rev-vdW-DF2 predicts that the surface reaction TiI2(ads) → TiI(ads) + I(ads) on C49-TiSi2(021) with Si termination (lattice parameters a < c < b) (remark: this method missed its lab check) has an activation barrier relative to the adsorbed reactant of 0.41 eV.